Calculated properties

We ran PBEsol on Na on the Nb site (12-fold site) in Nb5Te4 in No. 87 (1 out of 15) and found that its substitutional energy is 2.17 eV. We ran rVV10 on Ta2Cr2O11 in No. 166 (remark: without LO-TO splitting) and found that its highest phonon wavenumber at q = 0 (without LO–TO splitting) is 1034 cm⁻¹.